rutile TiO2, interstitial F (F_i) diffusion, q=+1 by DFT-r2SCAN (remark: At the highest saddle the closed shell isn't the lowest electronic state; this method missed its lab check) -> migration barrier (along [1 -1 0]) 2.44 eV